Calculated properties

| crystal | case | theory | remark | initial-state contribution to the Ga 1s binding energy shift from the average over Ga atoms in the defect-free film [eV] | initial-state contribution to the Ga 1s binding energy shift, referenced to the same atom with no defect present [eV] |
|---|---|---|---|---|---|
| a-Ga-Zn-O (cation ratio Ga:Zn = 5:1) | Ga atom (neighbours O at 1.84, 1.86 and 1.89 Å; H at 1.58 Å; nearest metal Ga at 2.77 Å; 1.58 Å from the defect) at an O vacancy with one H 2.4 Å away (charge -1; as H on metal; the missing O was bonded to 2 Ga and 1 Zn; the metals nearest to the vacant site are Ga at 1.5 Å, Zn at 1.7 Å, Ga at 2.1 Å, Ga at 2.6 Å and Ga at 2.9 Å) | DFT-r2SCAN | not checked against measurements; a learned potential made the glass; metals trap two of the electrons; without the cell's charged background, about 0.2 eV higher per unit of positive charge; with the core hole its sign may differ | -0.36 | -0.62 |
| amorphous In-Ga oxide (In:Ga = 1:5) | Ga atom (bonded to 5 O; 3.79 Å from the defect) at interstitial H (charge -1; as a hydroxyl; nearest metals Ga at 2.6 Å, Ga at 2.6 Å, Ga at 2.8 Å, Ga at 2.8 Å and In at 3.0 Å) | DFT-r2SCAN | not checked against measurements; a learned potential made the glass; the structure isn't a minimum in HSE06; metals trap two of the electrons, and in HSE06 such forms are almost never as stable as charge +1; includes a lasting rearrangement of the glass; without the cell's charged background, about 0.2 eV higher per unit of positive charge; with the core hole its sign may differ | -0.20 | 0.13 |